First-principles data

Al<sub>4</sub>ScZr (F-43m) by r²SCAN-L -> theoretical energy gap 0.00 eV
Cs<sub>2</sub>GeHgSe<sub>4</sub> (I-42m) by TASK -> theoretical energy gap 2.58 eV
Al<sub>2</sub>S<sub>4</sub>Sr (Cccm) by HSE06 -> theoretical energy gap 5.01 eV
In2Al3As2Sb3 (Imm2) by M06 -> theoretical energy gap 1.54 eV
PtSe2O8 (C2/m) by GW (G0W0 from HSE06) -> theoretical energy gap 5.06 eV
Au<sub>2</sub>KNaTe<sub>2</sub> (Amm2) by DD-r²SCANH -> theoretical energy gap 2.81 eV
Pd3Pt2AuIn6 (Immm) by PBEsol -> theoretical energy gap 0.00 eV
NiSiZr (I4/mmm) by MS2 -> theoretical energy gap 0.00 eV
Cl<sub>6</sub>Na<sub>2</sub>Ru (R-3) by PBEsol+DMFT -> theoretical energy gap 0.46 eV
RbIrTe2 (P-3m1) by r²SCANh -> theoretical energy gap 1.66 eV
SiZn<sub>2</sub> (Fm-3m) by BEEF-vdW -> theoretical energy gap 0.00 eV
AgH<sub>3</sub>Pd (P6<sub>3</sub>/mmc) by HSE06 -> theoretical energy gap 0.00 eV